[r2SCAN] FePd2Au (space group I4/mmm): enthalpy of formation = -0.1 eV per atom
[r2SCAN+rVV10] PbBi2Se4 (space group R-3m): enthalpy of formation = -0.5 eV per atom
[r2SCAN+rVV10] BaPbF4 (space group P4/nmm): enthalpy of formation = -3.4 eV per atom
[r2SCAN] C15 LaOs2 (space group Fd-3m): enthalpy of formation = 0.0 eV per atom